Calculated properties

Calculations on LaAlSeS (space group Pm) with AM05 (remark: doubtful: the cell and its end members may not have kept one structure) yield an energy of mixing ΔE_mix (reference states: LaAlSe2 and LaAlS2, both in space group Pmn21) of 16.99 meV/atom.